Calculated properties

Hf4Rh3Zn (space group I4/mmm, tetragonal), (100) slab, slab thickness = 11.6 Å by r2SCAN+SOC -> density of states within about 0.2 eV of the Fermi level 0.594 states/eV per atom
SrCa5Zn6 (space group Cmmm, orthorhombic), (010) slab, slab thickness = 7.8 Å by BEEF-vdW -> density of states within about 0.2 eV of the Fermi level 0.932 states/eV per atom
Ni2CuAl4 (space group R-3m, rhombohedral), (11-20) slab, slab thickness = 10.1 Å by rev-vdW-DF2 -> density of states within about 0.2 eV of the Fermi level 0.367 states/eV per atom
Cs2BiF6 (space group Fm-3m, cubic), (111) slab, slab thickness = 21.5 Å by HSEsol (remark: doubtful: the average over energy may be far from the value at the Fermi level itself, and can even change the other way) -> density of states within about 0.2 eV of the Fermi level 0.522 states/eV per atom
Zr3TiN4 (space group I4/mmm, tetragonal), (100) slab, slab thickness = 6.7 Å by optB88-vdW (remark: doubtful) -> density of states within about 0.2 eV of the Fermi level 0.393 states/eV per atom
Pt2Ga2Al (space group P-3m1, trigonal) by rev-vdW-DF2 -> density of states within about 0.2 eV of the Fermi level 0.216 states/eV per atom
Zr3InC (space group C2/m) by SG4 -> density of states within about 0.2 eV of the Fermi level 0.457 states/eV per atom
ThNiSi (space group I41md, tetragonal) by r2SCAN+rVV10 -> density of states within about 0.2 eV of the Fermi level 0.773 states/eV per atom
Rh4PtAl5 (space group P4/mmm, tetragonal), (110) slab, slab thickness = 8.3 Å by HSE06 -> density of states within about 0.2 eV of the Fermi level 0.284 states/eV per atom
Ti2Al (space group P-62m, hexagonal), (10-10) slab, slab thickness = 17.3 Å by LDA -> density of states within about 0.2 eV of the Fermi level 0.830 states/eV per atom
Ta4NbC5 (space group I4/m, tetragonal) by PBEsol -> density of states within about 0.2 eV of the Fermi level 0.321 states/eV per atom, shear modulus (Hill average) 222.8 GPa, Young's modulus (Hill average) 548.7 GPa, elastic constant C11 709.9 GPa, elastic constant C12 169.1 GPa, elastic constant C13 142.5 GPa
Sc4O5 (space group I4/m, tetragonal), (001) slab, slab thickness = 8.6 Å by HSE06 -> density of states within about 0.2 eV of the Fermi level 0.283 states/eV per atom